First-principles data

DFT (r2SCAN) run on a-Ga2O3, Ga atom (bonded to 4 O; 3.60 Å from the defect) at an O vacancy (charge +2; the missing O was bonded to 3 Ga; nearest metals Ga at 1.9 Å, Ga at 2.2 Å, Ga at 2.9 Å, Ga at 3.0 Å and Ga at 3.2 Å) (remark: such values missed their lab check; a learned potential made the glass; includes a lasting rearrangement of the glass) finished: quadrupole coupling C_Q of ⁷¹Ga = 11.4 MHz, field-gradient asymmetry η = 0.63
LAK on r2SCAN geometries run on amorphous Ga-Zn mixed oxide with a molar Ga-to-Zn ratio of 5:1, Ga atom (bonded to 5 O; 3.18 Å from the defect) at an O vacancy (charge +2; the missing O was bonded to 2 Ga and 1 Zn; nearest metals Ga at 1.8 Å, Zn at 2.4 Å, Ga at 2.5 Å, Ga at 3.2 Å and Ga at 3.5 Å) (remark: such values missed their lab check; a learned potential made the glass) finished: quadrupole coupling C_Q of ⁷¹Ga = 14.9 MHz
LAK on r2SCAN geometries run on amorphous Ga-Zn mixed oxide with a molar Ga-to-Zn ratio of 2:1, Ga atom (with a share of the trapped electrons; neighbours O at 1.87, 1.89 and 1.90 Å; nearest metal Ga at 2.63 Å; 1.45 Å from the defect) at an O vacancy (charge 0; the missing O was bonded to 3 Ga; nearest metals Ga at 1.4 Å, Ga at 1.6 Å, Ga at 2.0 Å, Zn at 3.4 Å and Ga at 3.5 Å) (remark: such values missed their lab check; a learned potential made the glass; the sign means little, as η is near 1) finished: quadrupole coupling C_Q of ⁷¹Ga = -14.6 MHz, field-gradient asymmetry η = 0.86
DFT (r2SCAN) run on amorphous mixed oxide of indium, gallium and zinc in the atomic proportions 1:4:1, Ga atom (with a share of the trapped electrons; neighbours O at 1.93, 1.97, 2.05 and 2.09 Å; nearest metal Ga at 2.54 Å; 1.73 Å from the defect) at an O vacancy (charge 0; the missing O was bonded to 2 Ga; nearest metals Ga at 1.7 Å, Ga at 1.7 Å, Zn at 2.7 Å, Ga at 2.9 Å and Zn at 3.1 Å) (remark: such values missed their lab check; a learned potential made the glass) finished: quadrupole coupling C_Q of ⁷¹Ga = -18.9 MHz, field-gradient asymmetry η = 0.15